Computed values

Task: estimate the PBE+D3(BJ) result for a neutral Zn-on-In antisite in CdZnIn4O8 [F-43m] (28-atom cell).
Answer: computed widest band gap in the vicinity of the Fermi level 0.655 eV and computed energy separation between the highest filled and lowest empty states 0.000 eV